RuPtIr2Co2 (space group Pm), 2 + 2 superlattice by DFT-LDA -> mean distance from Ru to its 12 nearest neighbours 2.620 Å, mean distance from Pt to its 12 nearest neighbours 2.671 Å